Computed values

compound; space group; case; functional; result
Ag8Li; No. 164; -; r²SCAN; ΔHf 0.0 eV/atom
MoP2; Cmc21; at 12 GPa; DFT-LDA; V/N 14 A^3/atom